DFT results

Calculations on MoTi4C4 (001) (space group No. 87) (4.3 Å slab) with GGA-PBEsol yield a WF of 3.92 eV.

With GGA-PBEsol, we obtain for a neutral He interstitial in Ga5RuY (space group No. 123) (28 atoms per supercell) a density of electronic states g(E) within roughly 0.4 eV on either side of the Fermi level of 0.322 states/eV per atom.

Calculations on Sn2TiS2TeSe3 (space group No. 8) with PET-OMat-S (machine-learned potential) (remark: doubtful: it includes the strain energy of another functional's geometry) yield an alloy formation enthalpy from the C2/m parent compounds TiSn2S2Se4 and TiSn2S2Te4 of -0.927 meV atom⁻¹.

Calculations on Ru2HfGe (space group No. 225) with r²SCAN yield an atomic volume of 15.0 Å3/atom.

Calculations on a Sr-for-K substitution in KPtF6 (potassium hexafluoroplatinate(V)) (space group No. 166) (25% Sr substitution) with DFT-LDA yield a density of electronic states g(E) within roughly 0.4 eV on either side of the Fermi level of 0.860 states/eV per atom.

With PBEsol+D3(BJ), we obtain for Cd8Mg2S6TeSe3 (space group No. 6) (remark: doubtful: it includes the strain energy of another functional's geometry) an alloy formation enthalpy from the R3m parent compounds MgCd4S3Se2 and MgCd4S3Te2 of 5.695 meV atom⁻¹.

With GGA-PBEsol, we obtain for a Sb-for-Te substitution in HgCd3Te4 (space group No. 121) (1 of 16 replaced) a substitution energy of 1.30 eV.

Calculations on an O-for-N substitution (next to 5 Ti and 1 V) in VTi5C3N3 (space group No. 6) (1 of 6 replaced) with r²SCAN yield a substitution energy of -2.03 eV.

With HSE, we obtain for InMgSrBa (110) (space group No. 216) (8.8 Å slab) (remark: doubtful) a density of electronic states g(E) within roughly 0.2 eV on either side of the Fermi level of 0.776 states/eV per atom.

With HSE, we obtain for a neutral Fe vacancy (next to 4 Fe, 7 Ni and 1 Pt) in Fe6PtNi5 (space group Cmmm) (36-atom cell) (remark: doubtful: the cells may be in different spin or electronic states, so their differences needn't come from the stated change) a density of electronic states g(E) within roughly 0.4 eV on either side of the Fermi level of 0.342 states/eV per atom, a spin polarization near E_F of -39.78 %, a total spin magnetic moment of the cell of 65.18 μ_B and a maximum spin magnetic moment on a single atom of 3.437 μ_B.

With HSE, we obtain for the neutral Nb vacancy (site 2 of 2) in Nb2LuYO8 (space group No. 3) (24 atoms per supercell) a calculated widest DOS gap near the Fermi level E_F of 1.984 eV, a calculated E_gap (HOMO-LUMO) of 0.498 eV, a total spin magnetic moment of the cell of 5 μ_B and a maximum spin magnetic moment on a single atom of 1.041 μ_B.

With HSE, we obtain for K2OsBr6 (potassium hexabromoosmate(IV)) (space group No. 12) a minimum distance between any two atoms of 2.464 Å.

Calculations on the neutral Pt vacancy in AuPt (space group No. 194) (48 atoms per supercell) with r²SCAN yield a density of electronic states g(E) within roughly 0.4 eV on either side of the Fermi level of 0.646 states/eV per atom.

Calculations on Fe7Zr6 (10-11) (space group No. 166) (4.2 Å slab) with PBEsol+SOC yield a calculated band-gap energy of 0.00 eV.

With r²SCAN, we obtain for AuAgCs2Cl6 (100) (space group No. 139) (14.4 Å slab) an EA of 5.29 eV.

With HSE, we obtain for BaWO4 (barium tungstate) (space group No. 15) an a-axis length of 5.655 Å and a lattice parameter c of 12.73 Å.

With r²SCAN, we obtain for the (100) surface of Ta3NbN4 (space group Imm2) (5.9 Å film) a density of electronic states g(E) within roughly 0.2 eV on either side of the Fermi level of 0.575 states/eV per atom.

Calculations on CrSnAgSe3 (010) (space group No. 63) (14.4 Å slab) with PBEsol+DMFT yield a largest local d moment surviving at long times in the paramagnet of 3.255 μ_B and a largest instantaneous d-shell magnetic moment of 3.470 μ_B.

Calculations on PtIr2Sc4 (10-11) (space group No. 166) (7.7 Å slab) with r2SCAN-L yield a WF of 2.91 eV.

With PBEsol+DMFT, we obtain for Be substituting for Pd in PdSe2 (space group Pa-3) (1 in 8) a largest local d moment surviving at long times in the paramagnet of 0.115 μ_B and a largest instantaneous d-shell magnetic moment of 0.896 μ_B.

Calculations on the (010) surface of FePd5 (space group Cmmm) (22.9 Å film) with GGA-PBEsol yield a total magnetic moment per atom of 0.82 μB per atom.

Calculations on In substituting for Pd (next to 6 Ag, 4 Pd and 2 Sn) in Pd3Ag2Sn (space group P2/m) (1 in 12) with r²SCAN yield a substitution energy of 0.54 eV.

With GGA-PBEsol, we obtain for CoLaC2 (space group No. 9) a heat of formation of -0.34 eV atom⁻¹.

With MS1, we obtain for an Au-for-Fe substitution (next to 6 Ga and 3 U) in Ga3PtFe2U3 (space group No. 143) (1 of 6 replaced) (remark: doubtful) a density of electronic states g(E) within roughly 0.4 eV on either side of the Fermi level of 1.397 states/eV per atom, a spin polarization near E_F of 55.65 %, a total spin magnetic moment of the cell of 11.04 μ_B and a maximum spin magnetic moment on a single atom of 1.759 μ_B.

Calculations on Fe2VNb (110) (space group No. 123) (5.9 Å slab) with GGA-PBEsol (remark: doubtful) yield a density of electronic states g(E) within roughly 0.2 eV on either side of the Fermi level of 1.068 states/eV per atom, a spin polarization near E_F of -32.72 % and a maximum spin magnetic moment on a single atom of 1.169 μ_B.

Calculations on V2Ta3C5 (space group No. 12) with r2SCAN+SOC yield a calculated band-gap energy of 0.00 eV.

Calculations on a (010) slab of In5Rh2Ba (roughly 8 angstroms thick, using the ordered phase's crystallographic axes) with HSE yield a WF of 3.56 eV.

Calculations on a (10-10) slab of Al3Pd2RhHf3 (thickness ≈ 12 Å, indices referred to the ordered cell, Ag substituted for the outermost Pd) with GGA-PBEsol yield a WF of 3.97 eV.

Calculations on InPd2Ti2 (100) (space group No. 127) (3.7 Å slab) with SOGGA (remark: doubtful: it includes the strain energy of another functional's geometry) yield a surface energy σ of 1.89 J m⁻².

With r²SCAN, we obtain for a neutral Mn antisite on the Co site (site 1 of 2) in Al4Co3Mn (space group No. 123) (32 atoms per supercell) (remark: doubtful) an average nearest-neighbor outward relaxation at the defect site of 0.070 Å and a maximum atomic displacement in the host lattice of 0.070 Å.

With r²SCAN, we obtain for CuSrGe (110) (space group No. 109) (7.6 Å slab) a surface energy σ of 0.87 J m⁻².

With r²SCAN, we obtain for the neutral Cd vacancy in CdFe2O4 (cadmium ferrite) (space group No. 141) (pure-element reservoirs, 28-atom supercell) a defect formation energy of 4.12 eV.